[DFT-PBEsol] Mg and Zr co-doped wurtzite AlN (16.7% and 16.7% of cation sites, respectively), (0001) film, equibiaxial strain +2%, one SQS realization, cell contents Al32Mg8Zr8N48 (remark: the same calculation in r2SCAN+rVV10 missed its lab check): optical permittivity perpendicular to c = 5.43, optical permittivity along c = 5.75